DFT results

## Ag3Br3F (Cmcm)
r2SCAN+rVV10 results
imaginary dielectric function ε$_2$ (interband only) at 0.5 eV: 9.6
imaginary dielectric function ε$_2$ (interband only) at 0.75 eV: 9.7
imaginary dielectric function ε$_2$ (interband only) at 1 eV: 3.1
imaginary dielectric function ε$_2$ (interband only) at 1.25 eV: 1.2
imaginary dielectric function ε$_2$ (interband only) at 1.5 eV: 0.79
imaginary dielectric function ε$_2$ (interband only) at 2 eV: 0.75

## Au$_7$GaSn$_2$Sb$_2$ (I4/mmm)
r2SCAN meta-GGA results
imaginary dielectric function ε$_2$ (interband only) at 3 eV: 9.5
imaginary dielectric function ε$_2$ (interband only) at 5 eV: 4.4

## YAg3Ni4O12 (Im-3)
r2SCAN+U results
imaginary dielectric function ε$_2$ (interband only) at 0.5 eV: 16
imaginary dielectric function ε$_2$ (interband only) at 0.75 eV: 16
imaginary dielectric function ε$_2$ (interband only) at 1 eV: 8.3
imaginary dielectric function ε$_2$ (interband only) at 1.25 eV: 7.3
imaginary dielectric function ε$_2$ (interband only) at 1.5 eV: 7.6
imaginary dielectric function ε$_2$ (interband only) at 2 eV: 6.7

## HfPd$_5$Ag$_2$ (I4/mmm)
r2SCAN meta-GGA results
imaginary dielectric function ε$_2$ (interband only) at 0.5 eV: 37
imaginary dielectric function ε$_2$ (interband only) at 0.75 eV: 45
imaginary dielectric function ε$_2$ (interband only) at 1 eV: 48
imaginary dielectric function ε$_2$ (interband only) at 1.25 eV: 37
imaginary dielectric function ε$_2$ (interband only) at 1.5 eV: 30
imaginary dielectric function ε$_2$ (interband only) at 2 eV: 27